Computed values

With TASK on r2SCAN geometries, we obtain for BAs (F-43m) with Be on 1.56% of the B sites (5.7×10²⁰ cm⁻³) (periodic array of neutral dopants, at the undoped r2SCAN lattice, no spin-orbit coupling) (remark: not checked against measurements) a Fermi level below the valence band edge (undoped host with as many holes in rigid bands) of 0.285 eV and a density of states at the Fermi level (undoped host with as many holes in rigid bands) of 3.1e+21 per eV per cm³.
Calculations on MoTe₂ (2H polytype, P63/mmc) containing 5.4×10²⁰ Sb atoms per cm³ on 2.08% of its Te lattice sites (layered bulk, neutral dopants in a periodic supercell, undoped r2SCAN+rVV10 lattice parameters, without SOC) with LAK on r2SCAN+rVV10 geometries (remark: not checked against measurements) yield a Fermi level below the valence band edge (undoped host with as many holes in rigid bands) of 0.121 eV and a density of states at the Fermi level (undoped host with as many holes in rigid bands) of 8.2e+21 per eV per cm³.
Calculations on C-doped AlAs (F-43m, 6.25% of As sites substituted, 1.4×10²¹ cm⁻³) (non-SOC calculation, ordered array of neutral impurities, host at its undoped r2SCAN lattice constants) with TASK on r2SCAN geometries (remark: not checked against measurements) yield a Fermi level below the valence band edge of 0.204 eV and a Fermi level below the conduction band edge of 2.558 eV.